Calculations on Mn2 N1 Zn1 (Cmcm, orthorhombic) with r2SCAN meta-GGA yield a largest spin magnetic moment in an atom-centered sphere of 3.05 μ_B and a stabilization energy of the best altermagnetic state over the best competing magnetic state of -233 meV per magnetic atom.